Calculated properties

Crystal; Symmetry; Theory; net magnetic moment μ [μB/atom]
NaCaMgSbTe; P3m1; r²SCAN; 0.00